rhombohedral ordered Ga0.5Al1.5O3 in R-3, R-3 ordering, 50% unlike pairs | WC (remark: doubtful: it includes the strain energy of another functional's geometry) | energy relative to the R3 order: 4.359 meV/atom